DFT results

Task: estimate the PBEsol result for La3Bi2Se (P-3m1, trigonal).
Answer: magnetization M 0.00 μ_B/atom

Task: estimate the r2SCAN result for LuAgTe2 (P3m1, trigonal).
Answer: magnetization M 0.00 μ_B/atom

Task: estimate the r2SCAN result for Lu3TaO7 (C222_1, orthorhombic).
Answer: magnetization M 0.00 μ_B/atom

Task: estimate the r2SCAN+U result for cubic perovskite SrVO3.
Answer: magnetization M 0.20 μ_B/atom

Task: estimate the HSE06 result for SrTe3O8 (C2/c).
Answer: magnetization M 0.00 μ_B/atom

Q: What does r2SCAN+rVV10 give for Li2HgPb (Fm-3m, cubic)?
A: The magnetization M is 0.00 μ_B/atom.

Task: estimate the r2SCAN result for orthorhombic yttrium nickelate.
Answer: magnetization M 0.20 μ_B/atom

Q: What does r2SCAN+U give for Cu2Al6O5(BO3)4 (Cm, monoclinic)?
A: The magnetization M is 0.00 μ_B/atom.

Q: What does r2SCAN give for Ba3Nb2O8 (R-3, rhombohedral)?
A: The magnetization M is 0.00 μ_B/atom.

Q: What does r2SCAN give for MgHgSeS (P3m1, trigonal)?
A: The magnetization M is 0.00 μ_B/atom.

Task: estimate the r2SCANh result for Ti2Si2O7 (C2/m, monoclinic).
Answer: magnetization M 0.00 μ_B/atom

Q: What does HSE06+D3 give for CdZnSn2Sb4 (I-4, tetragonal)?
A: The magnetization M is 0.00 μ_B/atom.